DFT results

compound, system, theory, "calculated Eg of the thin slab before reaction, surface states included [eV]", slab HOMO energy vs. vacuum before the reaction step [eV], vacuum-aligned LUMO level of the starting slab [eV], "calculated band gap of the thin slab at the transition state, including surface states [eV]", "calculated Eg of the thin slab with adsorbed products, surface states included [eV]"
α-cristobalite SiO2(101) with 4.9 F per nm², "etch step (*O)3SiF + COF2(g) → (*O)2SiF2 + *OCOF (COF2 breaking the Si-O back bond), 1.63 nm² cell", HSE06-D3(BJ)//r2SCAN+rVV10, 8.23, -10.3, -2.07, 8.14, 7.74